Calculations on a near-interface Se vacancy with one extra H atom in the a-HfO2/1L WSe2 stack (within 1L WSe2, 1.6 Å away from interface no. 1) with HSE06+D3(BJ) (remark: one site in one model; its depth differs with its charge) yield a shortest bond distance from the H atom, to a neighbouring Hf, charge state -3 of 1.859 Å and an IAO partial charge on H (charge state -3) of -0.36 e.